## orthorhombic Ga₃Mg₅Ba₂ (Ibam)
DFT (r2SCAN) results
average Ba Bader charge: 1.17 e
average Mg Bader charge: 0.93 e
average Ga Bader charge: -2.33 e

## SrCa2PbSe4 (P2/m)
r2SCAN+rVV10 results
average Sr Bader charge: 1.50 e
average Ca Bader charge: 1.50 e
average Pb Bader charge: 0.97 e
average Se Bader charge: -1.37 e

## trigonal UBaRbI₆ (P3̄1c)
r2SCAN+U results
average Rb Bader charge: 0.86 e
average Ba Bader charge: 1.53 e
average U Bader charge: 1.90 e
average I Bader charge: -0.71 e

## eta-Ta₂N₃
DFT (r2SCAN) results
average Ta Bader charge: 2.42 e
average N Bader charge: -1.61 e

## triclinic C₁₂H₆F₂N₂O₂ (P1̄)
r2SCAN+rVV10 results
average C Bader charge: 0.44 e
average H Bader charge: 0.17 e
average O Bader charge: -1.12 e
average N Bader charge: -1.35 e
average F Bader charge: -0.67 e

## tetragonal PdTlPS₄ (I4/mcm)
r2SCAN+rVV10 results
average Tl Bader charge: 0.67 e
average Pd Bader charge: 0.39 e
average P Bader charge: 1.50 e
average S Bader charge: -0.64 e

## olivine-type TbNaGeO₄
DFT (r2SCAN) results
average Na Bader charge: 0.88 e
average Tb Bader charge: 2.25 e
average Ge Bader charge: 2.41 e
average O Bader charge: -1.39 e

## C5H5NS (P21/c)
r2SCAN+rVV10 results
average C Bader charge: 0.14 e
average H Bader charge: 0.18 e
average N Bader charge: -1.38 e
average S Bader charge: -0.21 e

## hexagonal Zn₃Ag₃Mg (P6₃/m)
DFT (r2SCAN) results
average Mg Bader charge: 1.57 e
average Ag Bader charge: -0.60 e
average Zn Bader charge: 0.07 e

## triclinic C₂₄H₁₆Au₂N₈Pt (P1̄)
r2SCAN+rVV10 results
average Pt Bader charge: 0.85 e
average Au Bader charge: 0.25 e
average C Bader charge: 0.31 e
average N Bader charge: -1.33 e
average H Bader charge: 0.12 e

## AgPdF4 (C2/c)
DFT (r2SCAN) results
average Ag Bader charge: 0.90 e
average Pd Bader charge: 1.57 e
average F Bader charge: -0.62 e

## foordite tin niobate
DFT (r2SCAN) results
average Sn Bader charge: 1.52 e
average Nb Bader charge: 2.87 e
average O Bader charge: -1.21 e

## NpBPO (Pmc21)
DFT (r2SCAN) results
average Np Bader charge: 1.57 e
average B Bader charge: 1.03 e
average P Bader charge: -1.08 e
average O Bader charge: -1.52 e

## tetragonal AuIr₄Nb₅ (P4/mmm)
DFT (r2SCAN) results
average Nb Bader charge: 1.17 e
average Ir Bader charge: -1.23 e
average Au Bader charge: -0.96 e

## monoclinic C₁₂H₁₂Br₂CdN₂ (C2/c)
r2SCAN+rVV10 results
average N Bader charge: -1.33 e
average H Bader charge: 0.07 e
average Cd Bader charge: 1.15 e
average C Bader charge: 0.16 e
average Br Bader charge: -0.63 e

## orthorhombic CaIn₂S₄ (calcium indium sulfide) (Imma)
DFT (r2SCAN) results
average Ca Bader charge: 1.51 e
average In Bader charge: 1.43 e
average S Bader charge: -1.09 e

## trigonal PuMgBr₆ (P3̄1m)
r2SCAN+rVV10 results
average Mg Bader charge: 1.71 e
average Pu Bader charge: 2.05 e
average Br Bader charge: -0.63 e

## SrBi2F8 (C2/m)
DFT (r2SCAN) results
average Sr Bader charge: 1.77 e
average Bi Bader charge: 2.28 e
average F Bader charge: -0.79 e

## Ca4CuAl3 (Pmm2)
DFT (r2SCAN) results
average Ca Bader charge: 1.32 e
average Cu Bader charge: -1.88 e
average Al Bader charge: -1.13 e

## orthorhombic NaK₂I₃ (Immm)
r2SCAN+rVV10 results
average K Bader charge: 0.82 e
average Na Bader charge: 0.88 e
average I Bader charge: -0.84 e

## trigonal BiPbLiCl₆ (P3̄1c)
r2SCAN+rVV10 results
average Li Bader charge: 0.92 e
average Pb Bader charge: 1.38 e
average Bi Bader charge: 1.77 e
average Cl Bader charge: -0.68 e

## trigonal MnCu₂Ac₃O₉ (P3̄m1)
r2SCAN+U results
average Cu Bader charge: 1.31 e
average Mn Bader charge: 1.96 e
average Ac Bader charge: 2.29 e
average O Bader charge: -1.27 e

## Co2ZnB (C2/m)
DFT (r2SCAN) results
average Co Bader charge: 0.07 e
average Zn Bader charge: 0.20 e
average B Bader charge: -0.33 e

## rhombohedral YBaSe₂ (R3m)
r2SCAN+rVV10 results
average Ba Bader charge: 1.18 e
average Y Bader charge: 1.82 e
average Se Bader charge: -1.50 e

## La4Ir2Au (Pnma)
DFT (r2SCAN) results
average La Bader charge: 1.35 e
average Ir Bader charge: -1.97 e
average Au Bader charge: -1.48 e

## Sr3CdIrO6 (R-3c)
DFT (r2SCAN) results
average Sr Bader charge: 1.59 e
average Cd Bader charge: 1.17 e
average Ir Bader charge: 1.61 e
average O Bader charge: -1.26 e

## Ba3Y2O5Cl2 (I4/mmm)
DFT (r2SCAN) results
average Ba Bader charge: 1.56 e
average Y Bader charge: 2.15 e
average O Bader charge: -1.47 e
average Cl Bader charge: -0.83 e

## tetragonal Co₂MnMg (P4/mmm)
DFT (r2SCAN) results
average Mg Bader charge: 1.55 e
average Mn Bader charge: 0.37 e
average Co Bader charge: -0.96 e

## Ca2Y2In3 (R-3m)
DFT (r2SCAN) results
average Ca Bader charge: 1.29 e
average Y Bader charge: 1.44 e
average In Bader charge: -1.82 e

## La2Co2Sn (C2/c)
DFT (r2SCAN) results
average La Bader charge: 1.25 e
average Co Bader charge: -0.76 e
average Sn Bader charge: -0.97 e

## FrTcF8 (P4/nmm)
DFT (r2SCAN) results
average Fr Bader charge: 1.00 e
average Tc Bader charge: 3.12 e
average F Bader charge: -0.51 e

## ZrMn4As2 (P42/mnm)
DFT (r2SCAN) results
average Zr Bader charge: 1.50 e
average Mn Bader charge: 0.30 e
average As Bader charge: -1.36 e